ordered In0.4Ga0.2Al0.4Sb (Imm2)
functional: r2SCAN meta-GGA
direction-averaged hole mass mh (harmonic mean): 0.114 m_0

Cs2ThBr5I (I4mm)
functional: r2SCAN meta-GGA
remark: doubtful
direction-averaged hole mass mh (harmonic mean): 1.186 m_0

PtGeS (P2_13)
functional: GGA-PBEsol
direction-averaged hole mass mh (harmonic mean): 0.325 m_0
Voigt–Reuss–Hill shear modulus: 84.62 GPa
Young's modulus (Voigt–Reuss–Hill average): 214.5 GPa
C11: 303.0 GPa
C12: 79.20 GPa
C44: 70.09 GPa

Ga5P3Se3 (Pmm2)
functional: SCAN+rVV10
direction-averaged hole mass mh (harmonic mean): 0.577 m_0